We ran PW91 on TiW$_{6}$ in Fmmm, orthorhombic and found that its density of electronic states g(E) within roughly 0.4 eV on either side of the Fermi level is 0.618 states/eV per atom.

We ran DFT (PBEsol) on Fe5Co3 in Im-3m and found that its spin polarization near the Fermi level is -39.84 % and its highest spin moment of any atom is 2.645 μ_B.

When a sheet of HfPtS4 in P2/m (3 layers) is calculated with LDA (VWN) (remark: doubtful: the cells may differ in a second way, such as a distortion that only some of them made, so their differences needn't come from the stated change), the orientationally averaged effective hole mass (harmonic average) is 0.773 m0.

When Si2CGe in P3m1 is calculated with DFT (PBEsol), the lattice parameter a is 3.411 Å and the c-axis lattice parameter is 5.976 Å.

When a neutral gallium vacancy defect in B2 RuGa (32-site supercell) is calculated with DFT (r2SCAN), the density of electronic states g(E) within roughly 0.4 eV on either side of the Fermi level is 0.884 states/eV per atom.

When a neutral phosphorus vacancy defect (site 3 of 4) in Ga$_{3}$P$_{2}$As in P1, triclinic (24-atom supercell, referenced to the pure elements) is calculated with PBE+D3(BJ) (remark: doubtful: it includes the strain energy of another functional's geometry), the formation energy is 3.1 eV.

We ran DFT (PBE) on a (010)-oriented surface of Fe$_{5}$Ni in Cmmm, orthorhombic (film thickness 6.0 Å) and found that its work function is 4.7 eV.

When a sheet of MoWP2Br2 is calculated with PW91 (remark: doubtful: it includes the strain energy of another functional's geometry), the mixing enthalpy ΔH$_{mix}$ with respect to MoPBr and WPBr in the same 2D structure is -3.695 meV/atom.

We ran DFT (PBEsol) on a (001)-oriented surface of PdSeS in P2$_{1}$/c, monoclinic (film thickness 8.5 Å) and found that its avg. NN distance r$_{NN}$ is 2.267 Å, its film thickness measured between the outermost atomic centers is 6.296 Å and its minimum atomic pair distance r$_{min}$ is 2.033 Å.

When La4HfTi3O14 in R-3m is calculated with DFT (PBE) (remark: doubtful: it includes the strain energy of another functional's geometry), the formation energy is -3.3 eV atom⁻¹.

We ran DFT (PBEsol) on a silver-on-copper substitution in Hf$_{2}$AuCuSi$_{4}$ in P$\bar{4}$m2, tetragonal (substituted fraction x = 1/4) and found that its lattice parameter a is 3.731 Å, its c-axis lattice parameter is 9.044 Å, its average distance from the dopant site to its 8 nearest neighbors is 2.659 Å and its per-atom volume change ΔV/V$_{0}$ is 1.185 %.

When the (010) surface of BaSbBr in Fdd2 (10.2 Å film) is calculated with PET-OMat-S+D3(BJ) (machine-learned potential), the specific surface energy is 0.4 J/m².

We ran DFT (PBE) on Li$_{2}$TaNbO$_{6}$ in R$\bar{3}$, rhombohedral and found that its lattice parameter a is 5.210 Å and its c-axis lattice parameter is 13.85 Å.

We ran PBE+D3(BJ) on Li$_{2}$Mg$_{2}$BiAs in Pmm2, orthorhombic and found that its density of electronic states g(E) within roughly 0.4 eV on either side of the Fermi level is 0.136 states/eV per atom.

When Sb substituting for Sn in MgSnBi2 in R3m (1 in 7) is calculated with BLYP, the density of electronic states g(E) within roughly 0.4 eV on either side of the Fermi level is 0.338 states/eV per atom.

When MgZn$_{2}$S$_{3}$ in R3m, rhombohedral is calculated with DFT (PBEsol), the calculated energy gap is 2.3 eV.

When a (11$\bar{2}$0)-oriented surface of Sc$_{2}$Y in R$\bar{3}$m, rhombohedral (film thickness 8.4 Å) is calculated with DFT (PBEsol), the density of electronic states g(E) within roughly 0.2 eV on either side of the Fermi level is 2.066 states/eV per atom.

We ran PBEsol+D3(BJ) on a (110)-oriented surface of gallium antimonide (GaSb) in P4/mmm, tetragonal (film thickness 5.8 Å) (remark: doubtful) and found that its density of electronic states g(E) within roughly 0.2 eV on either side of the Fermi level is 0.352 states/eV per atom.

We ran DFT (PBE) on a (100)-oriented surface of NiCuAl in Imm2, orthorhombic (film thickness 6.9 Å) and found that its specific surface energy is 1.8 J/m².

We ran DFT (r2SCAN) on a (110)-oriented surface of LiIrGa$_{2}$ in Fm$\bar{3}$m, cubic (film thickness 10.6 Å) and found that its work function is 4.4 eV.

When Hf$_{2}$NbZr$_{3}$Zn$_{6}$ in Cmm2, orthorhombic is calculated with DFT (PBEsol), the density of electronic states g(E) within roughly 0.4 eV on either side of the Fermi level is 0.653 states/eV per atom and the alloy formation enthalpy from the P4mm parent compounds HfZrZn$_{2}$ and NbZrZn$_{2}$ is 0.141 meV/atom.

When a (100)-oriented surface of Ca$_{2}$Au$_{2}$Pb in P4/mbm, tetragonal (film thickness 11.7 Å) is calculated with PBEsol+D3(BJ) (remark: doubtful), the density of electronic states g(E) within roughly 0.2 eV on either side of the Fermi level is 0.487 states/eV per atom.

We ran SevenNet-0 (machine-learned potential) on In$_{2}$Al$_{3}$GaN$_{6}$ in P1, triclinic and found that its Hill-averaged shear modulus G$_{H}$ is 86.78 GPa, its aggregate Young's modulus Y (VRH) is 222.8 GPa, its maximum zone-centre vibrational frequency of the computational cell is 673.8 cm⁻¹, its alloy formation enthalpy from the Cmc21 parent compounds InAl$_{2}$N$_{3}$ and InGa$_{2}$N$_{3}$ is -2.612 meV/atom, its Poisson's ratio ν$_{H}$ in the Hill approximation is 0.283 and its estimated Vickers hardness (empirical correlation) is 13.10 GPa.

When a neutral B-on-Ga antisite in GaBN2 in P3m1 (36-atom cell) is calculated with hybrid DFT (HSE06), the calculated maximum bandgap in the neighbourhood of the Fermi energy is 4.775 eV and the calculated energy gap between occupied and unoccupied states is 4.775 eV.